First-principles data

C7H8N2O (P2_1); r2SCAN+rVV10; distance to the next valence band 0.00 eV
K3SmAs2S8 (C2/c); r2SCAN+rVV10; distance to the next valence band 0.15 eV
BaPbBe2F8 (C2/m); r²SCAN; distance to the next valence band 0.91 eV
KNaHgTe2 (I-4m2); r2SCAN+rVV10; distance to the next valence band 0.36 eV
C17H16ClNO (P21); r2SCAN+rVV10; distance to the next valence band 0.00 eV
K3Sn2Br7 (I4/mmm); r2SCAN+rVV10; distance to the next valence band 0.47 eV
C11H17N5O (P-1); r2SCAN+rVV10; distance to the next valence band 0.12 eV
PbYF5 (C2/c); r²SCAN; distance to the next valence band 0.02 eV
ZrGeTe3 (Pnma); r2SCAN+rVV10; distance to the next valence band 0.00 eV
RbCe2SbS8 (Cm); r2SCAN+rVV10; distance to the next valence band 0.05 eV
Cs2Sc2TeSe3 (P3m1); r2SCAN+rVV10; distance to the next valence band 0.00 eV
BaSr3Sn2 (Pmc2_1); r²SCAN; distance to the next valence band 0.02 eV
C17H13F4NO (P-1); r2SCAN+rVV10; distance to the next valence band 0.12 eV
Li4ZrTiO6 (C2); r²SCAN; distance to the next valence band 0.00 eV
NaZrO(PO4) (C2/c); r²SCAN; distance to the next valence band 0.25 eV
C5H12N2O (C2/c); r2SCAN+rVV10; distance to the next valence band 0.00 eV